Simulation summary

r2SCAN50 gives SrPbLa2CoTe2O12 (R3, no. 146) (cell parameters taken from BaSrLa2CoTe2O12) a magnetization M of 0.16 μB per atom.

r2SCAN meta-GGA predicts that Ti2Cu3 (I4/mmm, no. 139) (-0.5% biaxial strain parallel to (001)) has a magnetization M of 0.28 μB per atom.

DFT (PBEsol) predicts that CoIrAl (F-43m, no. 216) (parallel spins) has a magnetization M of 0.71 μB per atom.

r2SCAN meta-GGA predicts that Ti5Co4Al (P4/mmm) (-3% biaxial strain in the (110) plane, other dimensions held) (remark: doubtful) has a magnetization M of 0.42 μB per atom.

TASK gives CaInVF6 (P312, no. 149) (-1% uniaxial strain parallel to [0001]) a magnetization M of 0.22 μB per atom.

DFT-LDA predicts that FeO (P63mc, no. 186) (cell parameters taken from CoO) has a magnetization M of 1.02 μB per atom.

BLYP predicts that TiVO4 (Pmc21, no. 26) (-0.75% biaxial strain parallel to (001)) has a magnetization M of 0.17 μB per atom.

DFT-LDA gives LaCrSe3 (R-3, no. 148) a magnetization M of 0.00 μB per atom.

mBJ gives monoclinic FeNbO4 (P2/c, no. 13) (+1% biaxial strain parallel to (001)) a magnetization M of 0.83 μB per atom.

r2SCAN meta-GGA predicts that MnAl3 (P42/mnm, no. 136) (+1.6% biaxial strain in (001), no Poisson relaxation) has a magnetization M of 0.25 μB per atom.

r2SCAN meta-GGA predicts that NpP (P-6m2, no. 187) has a magnetization M of 1.99 μB per atom.

BEEF-vdW predicts that FeCu2 (P21/m, no. 11) (remark: not the ground state) has a magnetization M of 0.00 μB per atom.